Calculated properties

cesium hexafluoroniobate (space group P6<sub>3</sub>/mmc, #194) by HSE06 → energy of formation -3.31 eV per atom
RbKCrCl<sub>4</sub> (space group P2<sub>1</sub>, #4) by r²SCAN+rVV10 → volume 28.2 Å³ per atom
RbOsCl<sub>6</sub> (space group F-43m, #216) by r²SCAN+rVV10 → net moment 0.00 μB per atom
Mg(N3)2 (space group I41/amd) by r²SCAN → density 0.46 g/cm³, energy above competing phases 321 meV/atom, cohesive energy 4.26 eV/atom